| Formula | Case | Functional | Remark | Log10 of the desorption rate constant in s⁻¹ (200 °C) | Log10 of the desorption rate constant in s⁻¹ (300 °C) | Log10 of the desorption rate constant in s⁻¹ (400 °C) |
|---|---|---|---|---|---|---|
| SiH₄ adsorbate on Ni(111) | - | detailed balance with unit sticking on optB88-vdW//rev-vdW-DF2 | the same calculation in rev-vdW-DF2 missed its lab check on binding energies; some starts fell apart, so it may be short-lived | -2.6 | 0.4 | 2.5 |
| cyclic adsorbate cyclo[CH₂CH₂CH₂CHCH] on an Ir(211) slab | - | detailed balance with unit sticking on r2SCAN+rVV10//rev-vdW-DF2 | the same calculation in rev-vdW-DF2 missed its lab check on binding energies | -9.4 | -4.7 | -1.4 |
| Al(CH₃)₃ adsorbate on Ru(101̄5) | - | detailed balance with unit sticking on rev-vdW-DF2 | this method missed its lab check on binding energies; some starts fell apart, so it may be short-lived | -10.5 | -5.7 | -2.3 |
| Rh(C2H4)2Cp adsorbed on Rh(111) | - | detailed balance with unit sticking on r2SCAN+rVV10//rev-vdW-DF2 | the same calculation in rev-vdW-DF2 missed its lab check on binding energies; the slab's lower magnetic state isn't used | -1.2 | 2.0 | 4.2 |
| HI/NiAl(110) with mixed Al/Ni termination | - | detailed balance with unit sticking on rev-vdW-DF2 | this method missed its lab check on binding energies; some starts fell apart, so it may be short-lived | 10.2 | 10.8 | 11.2 |
| Al(acac)I2 adsorbed on Al-terminated θ-CuAl2(001) | acac: acetylacetonate | detailed balance with unit sticking on rev-vdW-DF2 | this method missed its lab check on binding energies; an adsorbate has partly split | -4.1 | 0.1 | 3.0 |
| CH₃NCH₂(ads) on TaSi₂(101̄2) with Si termination | - | detailed balance with unit sticking on optB88-vdW//rev-vdW-DF2 | the same calculation in rev-vdW-DF2 missed its lab check on binding energies | -1.5 | 2.0 | 4.3 |
| SiCl3OC(CH3)(CHC(CH3)(O)) adsorbed on Si-terminated MnP-type RhSi(011) (axes b < a < c) | - | detailed balance with unit sticking on optB88-vdW//rev-vdW-DF2 | the same calculation in rev-vdW-DF2 missed its lab check on binding energies; a lower, chelated state may have been missed | -4.8 | -0.6 | 2.3 |
| Al(C2H5)2(acac) adsorbed on Al/Rh-terminated RhAl(110) | acac: acetylacetonate | detailed balance with unit sticking on rev-vdW-DF2 | this method missed its lab check on binding energies | 3.5 | 6.6 | 8.8 |
| HfCl₃(ads) on HfSi(210) (Si-term., b < c < a) | - | detailed balance with unit sticking on rev-vdW-DF2 | this method missed its lab check on binding energies | -22.4 | -15.5 | -10.6 |
| H2 adsorbed on Si-terminated C54-TiSi2(111) | - | detailed balance with unit sticking on optB88-vdW//rev-vdW-DF2 | the same calculation in rev-vdW-DF2 missed its lab check on binding energies | 11.2 | 11.1 | 11.1 |
| NO/NiSi(111) with mixed Ni/Si termination | - | detailed balance with unit sticking on RPBE//rev-vdW-DF2 | the same calculation in rev-vdW-DF2 missed its lab check on binding energies | -2.5 | 1.0 | 3.4 |
| Hacac adsorbed on Al-terminated RuAl(100) | Hacac: acetylacetone (enol) | detailed balance with unit sticking on RPBE//rev-vdW-DF2 | the same calculation in rev-vdW-DF2 missed its lab check on binding energies; some starts fell apart, so it may be short-lived | 5.9 | 8.3 | 9.9 |
| SiH2F2 adsorbed on Si-terminated NbSi2(10-12) | - | detailed balance with unit sticking on rev-vdW-DF2 | this method missed its lab check on binding energies; some starts fell apart, so it may be short-lived | 8.2 | 9.7 | 10.8 |
| atomic Br adsorbed on Al-terminated Al3Ti(110) | - | detailed balance with unit sticking on r2SCAN+rVV10//rev-vdW-DF2 | the same calculation in rev-vdW-DF2 missed its lab check on binding energies | -20.6 | -14.6 | -10.4 |
| CO₂ adsorbate on Mo(111) | - | detailed balance with unit sticking on rev-vdW-DF2 | this method missed its lab check on binding energies | -4.9 | -1.3 | 1.3 |
| SiClF₃(ads) on CoSi₂(111) with Si termination | - | detailed balance with unit sticking on optB88-vdW//rev-vdW-DF2 | the same calculation in rev-vdW-DF2 missed its lab check on binding energies | 12.6 | 13.0 | 13.3 |
| CH3 adsorbed on Al-terminated Al3Ta(110) | - | detailed balance with unit sticking on RPBE//rev-vdW-DF2 | the same calculation in rev-vdW-DF2 missed its lab check on binding energies | -2.7 | 0.4 | 2.6 |
| HCl adsorbate on Co(0001) | - | detailed balance with unit sticking on rev-vdW-DF2 | this method missed its lab check on binding energies | 11.6 | 11.9 | 12.1 |
| CH₃NNH adsorbate on Pt(111) | - | detailed balance with unit sticking on RPBE//rev-vdW-DF2 | the same calculation in rev-vdW-DF2 missed its lab check on binding energies | 11.6 | 12.6 | 13.2 |
| CuF adsorbed on Cu(111) | - | detailed balance with unit sticking on r2SCAN+rVV10//rev-vdW-DF2 | the same calculation in rev-vdW-DF2 missed its lab check on binding energies | -14.7 | -9.5 | -5.8 |
| Ni(tmeda)Cl2 adsorbed on Si-terminated NiSi2(111) | tmeda: tetramethylethylenediamine | detailed balance with unit sticking on r2SCAN+rVV10//rev-vdW-DF2 | the same calculation in rev-vdW-DF2 missed its lab check on binding energies; may be bound too weakly, as this method favours another spin; some starts fell apart, so it may be short-lived | 3.0 | 5.3 | 7.0 |
| adsorbed SiH₃I on the Ni-terminated (100) surface of δ-Ni₂Si (axis convention b < a < c) | - | detailed balance with unit sticking on optB88-vdW//rev-vdW-DF2 | the same calculation in rev-vdW-DF2 missed its lab check on binding energies | -5.5 | -1.7 | 1.0 |
| MoH2Cp2 adsorbed on Si-terminated tetragonal MoSi2(112) | - | detailed balance with unit sticking on optB88-vdW//rev-vdW-DF2 | the same calculation in rev-vdW-DF2 missed its lab check on binding energies; some starts fell apart, so it may be short-lived | 3.2 | 5.6 | 7.3 |